DSH gives HfSe2I2 (P-1) a computed energy band gap of 2.46 eV.
PBEsol predicts that the (010) surface of Ti2In (Cmcm) (14.4 Å film) has a computed energy band gap of 0.00 eV.
LDA predicts that the InGaAl₃Sb₅ (11-20) surface (R3m) (4.4-Å-thick slab) has a computed energy band gap of 1.39 eV.
HSE06 predicts that the BaCaCdPAs (100) surface (Cmc2₁) (4.4-Å-thick slab) has a computed energy band gap of 1.29 eV.
r2SCAN gives CuIn₃P₂S₂ (P-4m2) a computed energy band gap of 0.32 eV.
EV93 predicts that a (10-10) film of Sc3As2S (about 10 Å thick ({211} on the underlying cubic axes)) has a computed energy band gap of 0.00 eV.
HSE06 gives the Na₄TlI₅ (010) surface (Immm) (13.2-Å-thick slab) a computed energy band gap of 4.21 eV.
HSE12s gives the (110) surface of Sr2AgBi (Fm-3m) (14.0 Å film) a computed energy band gap of 0.00 eV.
TM predicts that the Mg₄RhNi (110) surface (P4/mmm) (8.8-Å-thick slab) has a computed energy band gap of 0.00 eV.
r2SCAN gives the (110) surface of RuPt5 (P4/mmm) (7.7 Å film) a computed energy band gap of 0.00 eV.
HSE06 gives the (101) surface of Zr4CuGa (P4/mcc) (6.1 Å film) a computed energy band gap of 0.00 eV.
HSE12s predicts that the CaMgYZn (110) surface (P4mm) (12.6-Å-thick slab) has a computed energy band gap of 0.00 eV.